Within r2SCAN+U, trigonal MnInMoF6 in P-31c, no. 163 is found to have a mean Mn spin magnetic moment including the spin polarization it induces of 5 Bohr magnetons and a mean Mo spin magnetic moment including the spin polarization it induces of 3 Bohr magnetons. orthorhombic ZrCr2CP in Cmcm, no. 63 was studied in DFT-r2SCAN, where its mean Cr spin magnetic moment including the spin polarization it induces equals 1.13 Bohr magnetons. Within DFT-r2SCAN, tetragonal Sc4HfAu5 in P4/mmm, no. 123 is found to have a mean Hf spin magnetic moment including the spin polarization it induces of 0.70 Bohr magnetons. Within r2SCAN+U, CoWO3F2 in Cmcm is found to have a mean Co spin magnetic moment including the spin polarization it induces of 3 Bohr magnetons. Within DFT-r2SCAN, rhombohedral Co3Te8 in R-3, no. 148 is found to have a mean Co spin magnetic moment including the spin polarization it induces of 0.32 Bohr magnetons. orthorhombic MgInCrS4 in Imma, no. 74 was studied in DFT-r2SCAN, where its mean Cr spin magnetic moment including the spin polarization it induces equals 3 Bohr magnetons. C4H12N2O10P2V2 in P21/c was studied in r2SCAN+U+rVV10, where its mean V spin magnetic moment including the spin polarization it induces equals 1 Bohr magnetons. tetragonal ScTi2W in P4/mmm, no. 123 was studied in DFT-r2SCAN, where its mean Sc spin magnetic moment including the spin polarization it induces equals 0.82 Bohr magnetons and its mean Ti spin magnetic moment including the spin polarization it induces equals 0.37 Bohr magnetons. Within r2SCAN+U, monoclinic CoGa2F9 in C2/m, no. 12 is found to have a mean Co spin magnetic moment including the spin polarization it induces of 4 Bohr magnetons. cubic V6CoGe in Pm-3, no. 200 was studied in DFT-r2SCAN, where its mean Co spin magnetic moment including the spin polarization it induces equals 0.78 Bohr magnetons. CsKFeBr4 in P-1 was studied in r2SCAN+U+rVV10, where its mean Fe spin magnetic moment including the spin polarization it induces equals 4 Bohr magnetons. triclinic BaBiCoO4 in P-1, no. 2 was studied in r2SCAN+U (remark: Some of its fitted couplings may be false, so none of these values can be relied on), where its mean Co spin magnetic moment including the spin polarization it induces equals 4 Bohr magnetons. triclinic Y6IrCl10 in P-1, no. 2 was studied in DFT-r2SCAN, where its mean Ir spin magnetic moment including the spin polarization it induces equals 0.04 Bohr magnetons. Within DFT-r2SCAN, tetragonal TiMnRuSn in I-4m2, no. 119 is found to have a mean Mn spin magnetic moment including the spin polarization it induces of 4.08 Bohr magnetons. Within r2SCAN+U, orthorhombic KZnMoF6 in Imma, no. 74 is found to have a mean Mo spin magnetic moment including the spin polarization it induces of 3 Bohr magnetons. monoclinic KNaVSe3 in C2/c, no. 15 was studied in r2SCAN+rVV10, where its mean V spin magnetic moment including the spin polarization it induces equals 1 Bohr magnetons. Within DFT-r2SCAN, La5Tc2O12 in C2/m is found to have a mean Tc spin magnetic moment including the spin polarization it induces of 1.77 Bohr magnetons. triclinic C2H9FeNO7P2 in P-1, no. 2 was studied in r2SCAN+U+rVV10, where its mean Fe spin magnetic moment including the spin polarization it induces equals 4 Bohr magnetons. Within r2SCAN+U, triclinic Tm2Cu(SO4)2(TeO3)2 in P-1, no. 2 is found to have a mean Cu spin magnetic moment including the spin polarization it induces of 1 Bohr magnetons. V2WO6 in P42/mnm was studied in r2SCAN+U, where its mean V spin magnetic moment including the spin polarization it induces equals 2 Bohr magnetons. Within r2SCAN+U, rhombohedral Sc2AlMoO6 in R3, no. 146 is found to have a mean Mo spin magnetic moment including the spin polarization it induces of 3 Bohr magnetons. Within DFT-r2SCAN, tetragonal LiFeP in P4/nmm, no. 129 is found to have a mean Fe spin magnetic moment including the spin polarization it induces of 2.4 Bohr magnetons. monoclinic Zn2MnO3 in Cc, no. 9 was studied in DFT-r2SCAN, where its mean Mn spin magnetic moment including the spin polarization it induces equals 4.92 Bohr magnetons. Within DFT-r2SCAN, orthorhombic SrFe2OSe2 in Pmmn, no. 59 is found to have a mean Fe spin magnetic moment including the spin polarization it induces of 4 Bohr magnetons. tetragonal La2Fe2O3S2 in I4/mmm, no. 139 was studied in DFT-r2SCAN, where its mean Fe spin magnetic moment including the spin polarization it induces equals 4 Bohr magnetons. tetragonal CsEuI3 in P4/mbm, no. 127 was studied in r2SCAN+U, where its mean Eu spin magnetic moment including the spin polarization it induces equals 6.94 Bohr magnetons. trigonal ZnNiPdF6 in P-31c, no. 163 was studied in r2SCAN+U, where its mean Ni spin magnetic moment including the spin polarization it induces equals 2 Bohr magnetons and its mean Pd spin magnetic moment including the spin polarization it induces equals 2 Bohr magnetons. Within DFT-r2SCAN, CaSnRuO6 in P-31c is found to have a mean Ru spin magnetic moment including the spin polarization it induces of 1.98 Bohr magnetons. Within r2SCAN+U, rhombohedral samarium ferroborate in R32, no. 155 is found to have a mean Fe spin magnetic moment including the spin polarization it induces of 5 Bohr magnetons. trigonal FeTa2S4 in P-3m1, no. 164 was studied in DFT-r2SCAN, where its mean Fe spin magnetic moment including the spin polarization it induces equals 3.37 Bohr magnetons. tetragonal La3ZrZn4 in P4/mmm, no. 123 was studied in DFT-r2SCAN, where its mean Zr spin magnetic moment including the spin polarization it induces equals 0.61 Bohr magnetons. orthorhombic ScCoIn in Cmcm, no. 63 was studied in DFT-r2SCAN, where its mean Co spin magnetic moment including the spin polarization it induces equals 1.18 Bohr magnetons.